DFT results

CaLiP [P6̄2m], (0001) biaxial strain, ε = -1% | rSCAN | CBM effective mass 0.38 m0
AlB7N8 [Cm], at 1 GPa | r2SCAN+D3(BJ) | CBM effective mass 1.64 m0
6H-ZnSe [P63mc], +3% uniaxial strain along [1-100], other dimensions held | RPBE | CBM effective mass 0.11 m0; vs experimental value: unstrained ZnSe (F-43m): electron mass = 0.16 m_e (298 K, density-of-states)
BeCdSSe [Pmm2] | mBJ | CBM effective mass 0.27 m0
tantalum(V) oxide [Pmmn], (100) in-plane biaxial strain of +3%, no out-of-plane cell relaxation | PW91 | CBM effective mass 0.52 m0
alpha-LiSiNO, uniaxial strain ε = -3.6% along [010] | PBE | CBM effective mass 0.49 m0
CdZnTe2 [R3m] | GLLB-SC | CBM effective mass 0.08 m0
Al₄GaSb₅ [R3m], (0001) in-plane biaxial strain of +1.5%, no out-of-plane cell relaxation | PBE | CBM effective mass 0.04 m0